Calculated properties

Crystal; Symmetry; Case; Method; Remark; Result
Re (rhenium); P63/mmc, hexagonal; 1/3[1-100](0001) slip, compressed by 3% perpendicular to the plane, with the work term for that constant stress included; r2SCAN; not checked against measurements; "unstable stacking-fault energy, relaxed only along the normal 753 mJ/m²; normalized displacement at the GSFE curve maximum, with atoms relaxed only normal to the fault plane 0.58; τ_max (relaxed only along the normal) 12.04 GPa; γ-surface energy at the full slip vector, atoms relaxed only perpendicular to the slip plane 219 mJ/m²"
TiB2 (titanium diboride); P6/mmm, hexagonal; 1/3[11-2-3](01-11) slip, glide plane in the 1.35 Å interlayer gap; RPBE on r²SCAN geometries; not checked against measurements; unstable stacking-fault energy, relaxed only along the normal 4183 mJ/m²
NbP (niobium phosphide); I41md, tetragonal; shear displacement by [100] across the (010) plane, glide plane in the 1.67 Å interlayer gap; r2SCAN; not checked against measurements; "unstable stacking energy, atoms relaxed laterally as well as along the fault normal 2201 mJ/m²; position of the unstable stacking fault as a fraction of the slip vector (normal and lateral relaxation) 0.42"
ZnO; P63mc; slip by 1/3[-12-10] on (10-10), between atomic planes 1.87 Å apart, with 2×10²⁰ free electrons per cm³; HSE06 on r²SCAN geometries; not checked against measurements; unstable stacking-fault energy, relaxed only along the normal 1203 mJ/m²
Au; Fm-3m; slip by 1/2[1-10] on (110); r2SCAN; not checked against measurements; "unstable stacking-fault energy, relaxed only along the normal 288 mJ/m²; normalized displacement at the GSFE curve maximum, with atoms relaxed only normal to the fault plane 0.5; τ_max (relaxed only along the normal) 3.33 GPa"
SiC (silicon carbide); F-43m, cubic; 1/2[1-10](111) slip, shuffle-set slip, εzz = +3% (z along the slip-plane normal), with the work term for the corresponding constant stress; LDA on r²SCAN geometries; not checked against measurements; unstable stacking energy, atoms relaxed laterally as well as along the fault normal 3380 mJ/m²
GaP; F-43m; slip by 1/2[1-10] on (111), in the shuffle set, with 2×10²⁰ free electrons per cm³; LDA on r²SCAN geometries; not checked against measurements; unstable stacking energy, atoms relaxed laterally as well as along the fault normal 1241 mJ/m²
BN (boron nitride); F-43m, cubic; 1/2[1-10](111) slip, shuffle set, n = 10×10²⁰ cm⁻³; LDA on r²SCAN geometries; not checked against measurements; unstable stacking-fault energy, relaxed only along the normal 6788 mJ/m²
IrAl; Pm-3m, cubic; shear displacement by [001] across the (110) plane, compressed by 3% perpendicular to the plane, with the work term for that constant stress included; LDA on r²SCAN geometries; "not checked against measurements; the true top may lie between two points"; unstable stacking energy, atoms relaxed laterally as well as along the fault normal 1116 mJ/m²
ZnSe (zinc(II) selenide); F-43m, cubic; 1/2[1-10](111) slip, glide set; PBEsol on r²SCAN geometries; not checked against measurements; unstable stacking energy, atoms relaxed laterally as well as along the fault normal 750 mJ/m²
Ga2O3; C2/m; slip by [010] on (-201), between atomic planes 1.07 Å apart, axes b < c < a; PBEsol on r²SCAN geometries; not checked against measurements; unstable stacking energy, atoms relaxed laterally as well as along the fault normal 669 mJ/m²
HfSi2 (hafnium disilicide); Cmcm, orthorhombic; shear displacement by [10-1] across the (010) plane, cut between planes with d = 1.55 Å, axes chosen so that b > a > c; LDA on r²SCAN geometries; not checked against measurements; unstable stacking-fault energy, relaxed only along the normal 1605 mJ/m²
AlAs (aluminum arsenide); F-43m, cubic; 1/6[11-2](111) slip, glide set, electron-doped to 10×10²⁰ e⁻/cm³; LDA on r²SCAN geometries; not checked against measurements; "unstable stacking-fault energy, relaxed only along the normal 1319 mJ/m²; γ-surface energy at the full slip vector, atoms relaxed only perpendicular to the slip plane 47.6 mJ/m²"
NiSi2 (nickel disilicide); Fm-3m, cubic; 1/2[1-10](111) slip, interplanar spacing at the slip plane 1.52 Å, 2% biaxial compressive strain in the slip plane; RPBE on r²SCAN geometries; "not checked against measurements; the true top may lie between two points"; unstable stacking energy, atoms relaxed laterally as well as along the fault normal 638 mJ/m²
Be; P63/mmc; slip by 1/3[-1-123] on (11-22); RPBE on r²SCAN geometries; not checked against measurements; unstable stacking energy, atoms relaxed laterally as well as along the fault normal 1714 mJ/m²
V (vanadium); Im-3m, cubic; 1/2[1-11](110) slip, compressed by 3% perpendicular to the plane, with the work term for that constant stress included; RPBE on r²SCAN geometries; not checked against measurements; unstable stacking-fault energy, relaxed only along the normal 768 mJ/m²
TiSi2 (titanium disilicide); P6222, hexagonal; shear displacement by [0001] across the (01-10) plane, glide plane in the 0.66 Å interlayer gap; RPBE on r²SCAN geometries; not checked against measurements; unstable stacking-fault energy, relaxed only along the normal 2385 mJ/m²
NiGe (nickel germanide); Pnma, orthorhombic; shear displacement by [010] across the (001) plane, spacing of the two atomic layers either side of the cut: 1.00 Å, lattice constants in the order b < a < c; PBEsol on r²SCAN geometries; not checked against measurements; unstable stacking-fault energy, relaxed only along the normal 1553 mJ/m²
PdGe (palladium monogermanide); Pnma, orthorhombic; shear displacement by [010] across the (001) plane, spacing of the two atomic layers either side of the cut: 0.98 Å, lattice constants in the order b < a < c; LDA on r²SCAN geometries; not checked against measurements; unstable stacking-fault energy, relaxed only along the normal 1290 mJ/m²
NbAs (niobium arsenide); I41md, tetragonal; shear displacement by [100] across the (010) plane, glide plane in the 1.73 Å interlayer gap; LDA on r²SCAN geometries; not checked against measurements; unstable stacking-fault energy, relaxed only along the normal 2529 mJ/m²
InP; F-43m; slip by 1/2[1-10] on (111), in the shuffle set, under 2% tensile biaxial strain in the plane; PBEsol on r²SCAN geometries; not checked against measurements; unstable stacking-fault energy, relaxed only along the normal 948 mJ/m²
PdSi (palladium monosilicide); Pnma, orthorhombic; shear displacement by [001] across the (010) plane, spacing of the two atomic layers either side of the cut: 1.72 Å, lattice constants in the order b < a < c; r2SCAN; not checked against measurements; "unstable stacking-fault energy, relaxed only along the normal 1268 mJ/m²; normalized displacement at the GSFE curve maximum, with atoms relaxed only normal to the fault plane 0.25; τ_max (relaxed only along the normal) 14.39 GPa"
TaP (tantalum phosphide); I41md, tetragonal; shear displacement by [010] across the (001) plane, glide plane in the 1.90 Å interlayer gap; LDA on r²SCAN geometries; not checked against measurements; unstable stacking-fault energy, relaxed only along the normal 2537 mJ/m²
BAs (boron arsenide); F-43m, cubic; 1/6[11-2](111) slip, glide set, 3% tensile strain normal to the slip plane, including the work done against the constant normal stress; LDA on r²SCAN geometries; not checked against measurements; "unstable stacking-fault energy, relaxed only along the normal 2265 mJ/m²; γ-surface energy at the full slip vector, atoms relaxed only perpendicular to the slip plane -8.1 mJ/m²"